Simulation summary

bixbyite diindium trioxide, (N_{O}–H_{i}) defect complex, charge +1, spin 1/2, about C1 symmetry, nucleus: In with 5 O at 2.15 to 2.23 Å and 1 N at 2.19 Å, 2.19 Å from the atom with the most spin; DD-PBE0 on HSE06 geometries (remark: this charge is never the stable one; the sign means little, as η is near 1); NQCC of ¹¹⁵In 122 MHz
amorphous In-Ga-Zn oxide (In:Ga:Zn = 3:1:2), O atom (bonded to 1 In and 2 Ga; 2.07 Å from the defect) at interstitial H (charge +1; as a hydroxyl; nearest metals In at 2.6 Å, In at 2.7 Å, Ga at 2.9 Å, In at 3.0 Å and Ga at 3.1 Å); LAK on r2SCAN geometries (remark: such values missed their lab check; a learned potential made the glass); ¹⁷O QCC (C_Q) 4.08 MHz
In-substituted polar orthorhombic ZrO2 with In on 6.25% of cation sites and 1.56% of the O sites vacant to compensate it, zero stress, single Zr30In2O63 SQS, homogeneous polarization switching via Pbcm, O ions crossing the cation planes; HSE06 on r2SCAN+rVV10 geometries (remark: not checked against measurements); energy barrier to polarisation reversal, ΔEb 174.3 meV per formula unit
slab model of the tetragonal HfO2 (101) surface (P42/nmc, free-standing, 6 cation layers), indexed with a = 3.6 Å, b = 3.6 Å, c = 5.2 Å, no adsorbates, Nd-doped in the second cation layer, 2 Nd on Hf sites and 1 O vacancy per 45 Å² cell; r2SCAN on r2SCAN+rVV10 geometries (remark: not checked against measurements; the doped film is only metastable); solution energy (taking up hexagonal Nd2O3 and giving off monoclinic HfO2) -0.582 eV per Nd; dopant-induced shift in the vacuum-level step ΔE_vac (dopant side minus far side) -1.35 eV
dissociative electron capture by gaseous Fe(CO)3(PH3) to form the Fe(CO)3⁻ anion and neutral PH3; B2GP-PLYP-D3(BJ)//ωB97X-D3(BJ) (remark: not checked against measurements; a ground state's spin is unsure; spin-contaminated); minimum energy thermochemically required for the reaction at 0 K -0.39 eV
unsupported 8-cation-layer (101) slab cleaved from ferroelectric o-Hf0.5Zr0.5O2 (Pca21), polarization along c, alternating Hf/Zr cation planes, biaxially strained by +3%, bare surfaces; LDA on r2SCAN+rVV10 geometries (remark: not checked against measurements); energy of the bulk counterpart under the same strain above the strain-free bulk P21/c phase 140.4 meV per cation
Fe–Pt pair (neutral atoms, isolated), lowest electronic state found, head-on collision, vs. center-of-mass energy; scalar-relativistic Hartree-Fock (remark: not checked against measurements; lacks spin-orbit coupling, which matters here); distance of closest approach at 3 eV 1.855 angstrom; distance of closest approach at 10 eV 1.620 angstrom; distance of closest approach at 30 eV 1.370 angstrom; distance of closest approach at 100 eV 1.087 angstrom
amorphous indium-zinc oxide (1:2 In:Zn), O atom (bonded to 1 In and 3 Zn; 3.32 Å from the defect) at an O vacancy holding one H (charge +1; as H on metal; the missing O was bonded to 4 In; nearest metals In at 1.9 Å, In at 2.2 Å, In at 2.5 Å, Zn at 2.9 Å and In at 2.9 Å); r²SCAN (remark: not checked against measurements; a learned potential made the glass; without the cell's charged background, about 0.2 eV higher per unit of positive charge; with the core hole its sign may differ); initial-state chemical shift of the O 1s binding energy from its mean in the defect-free film -0.31 eV; initial-state O 1s core-level binding energy shift relative to the same atom in the defect-free structure 0.02 eV
polar orthorhombic (Pca21) ZrO2 with Nb on 3.12% of the cation sites and N on 1.56% of the anion sites, stress-free, one quasi-random Zr31NbO63N cell, lowest unconstrained path found for polarization reversal in 32 formula units; r2SCAN+rVV10; V/N_cation at the transition state 33.94 Å^3; calculated VBM–CBM gap (at the transition state) 3.75 eV
surface reaction NH* + O* → OH* + N* on the W(110) surface; RPBE//rev-vdW-DF2; E_act vs. separately adsorbed reactants 1.66 eV
P-4m2 phase of Si3Ge with aluminum substituted for 2.08% of its germanium atoms (2.5×10²⁰ dopants per cm³), ordered alloy phase, periodic dopants in the neutral charge state, undoped r2SCAN lattice vectors, spin-orbit effects omitted; TASK on r2SCAN geometries (remark: not checked against measurements); EV − EF 0.171 eV; EC − EF 0.898 eV
gas-phase dissociative electron attachment e⁻ + InH2Ph → InH2 + Ph⁻; CCSD(T)//ωB97X-D3(BJ) (remark: not checked against measurements); minimum energy thermochemically required for the reaction at 0 K 2.14 eV